First-principles data

Task: estimate the r²SCAN result for trigonal CaHSbZn in P3m1, trigonal.
Answer: NN Zn–H separation 1.67 Å, NN Ca–H separation 2.51 Å and NN Zn–Sb separation 2.62 Å

Q: What does r²SCAN+rVV10 give for monoclinic F$_{8}$In$_{2}$Sn$_{3}$ in C2/c, monoclinic?
A: The NN Sn–F separation is 2.06 Å and the NN In–F separation is 2.34 Å.

Q: What does r²SCAN give for orthorhombic AsMnV in Amm2, orthorhombic?
A: The NN Mn–As separation is 2.37 Å and the NN V–As separation is 2.55 Å.

Task: estimate the r²SCAN+rVV10 result for C13H8AgF3N4O3S2 in P-1.
Answer: NN C–H separation 1.08 Å, NN C–N separation 1.31 Å, NN C–F separation 1.34 Å, nearest-neighbour spacing d(C–C) 1.38 Å, NN O–S separation 1.45 Å and NN C–S separation 1.72 Å

Task: estimate the r²SCAN+rVV10 result for orthorhombic Br$_{4}$Cs$_{3}$Ga in Pmn2$_{1}$, orthorhombic.
Answer: NN Ga–Br separation 2.72 Å and NN Cs–Br separation 3.55 Å

Task: estimate the r²SCAN+rVV10 result for Ra2CaTe3 in P-3m1.
Answer: NN Ca–Te separation 3.28 Å and NN Ra–Te separation 3.56 Å

Q: What does r²SCAN give for hexagonal BiC$_{2}$Hf$_{4}$P in P-6m2, hexagonal?
A: The NN Hf–C separation is 2.29 Å, the NN Hf–P separation is 2.64 Å and the NN Hf–Bi separation is 3.12 Å.

Q: What does r²SCAN+rVV10 give for triclinic C$_{8}$H$_{6}$ClF$_{3}$N$_{2}$O$_{4}$ in P-1, triclinic?
A: The NN H–N separation is 1.03 Å, the NN C–H separation is 1.08 Å, the NN C–N separation is 1.32 Å, the NN C–F separation is 1.33 Å and the NN O–Cl separation is 1.44 Å.

Q: What does r²SCAN give for tetragonal As$_{4}$Ca$_{2}$Pd$_{3}$Zn in P-4m2, tetragonal?
A: The NN Pd–As separation is 2.46 Å, the NN Zn–As separation is 2.59 Å and the NN Ca–As separation is 3.23 Å.

Task: estimate the r²SCAN result for tetragonal MgNi$_{2}$Sc$_{2}$ in P4/mbm, tetragonal.
Answer: nearest-neighbour spacing d(Ni–Ni) 2.62 Å, NN Sc–Ni separation 2.67 Å and NN Mg–Ni separation 2.82 Å

Q: What does r²SCAN give for TbHoN2 in R-3m?
A: The NN Ho–N separation is 2.43 Å and the NN Tb–N separation is 2.45 Å.

Task: estimate the r²SCAN+rVV10 result for monoclinic Ag$_{2}$BaS$_{2}$Se$_{2}$Sn in C2, monoclinic.
Answer: NN Sn–S separation 2.40 Å, NN Ag–S separation 2.51 Å, NN Sn–Se separation 2.53 Å, NN Ag–Se separation 2.54 Å and NN Ba–S separation 3.33 Å

Q: What does r²SCAN give for orthorhombic ordered Ba$_{0.5}$Sr$_{0.5}$Pt$_{5}$ in Pmmm, orthorhombic?
A: The nearest-neighbour spacing d(Pt–Pt) is 2.67 Å, the NN Sr–Pt separation is 3.15 Å and the NN Ba–Pt separation is 3.20 Å.

Task: estimate the r²SCAN result for LiOsWO6 in P42nm.
Answer: NN W–O separation 1.88 Å, NN Os–O separation 1.92 Å and NN Li–O separation 2.10 Å

Task: estimate the r²SCAN+rVV10 result for tetragonal Br$_{5}$HgRbTl$_{2}$ in I4/mcm, tetragonal.
Answer: NN Hg–Br separation 2.63 Å, NN Tl–Br separation 3.22 Å and NN Rb–Br separation 3.58 Å

Task: estimate the r²SCAN+U result for tetragonal AgF$_{6}$FeNa in P4$_{2}$nm, tetragonal.
Answer: NN Fe–F separation 1.90 Å, NN Ag–F separation 2.11 Å and NN Na–F separation 2.18 Å